DFT results

M'-type yttrium orthotantalate, Zr_Y defect, 1 in 4; PET-OMat-S (machine-learned potential); substitution energy 1.85 eV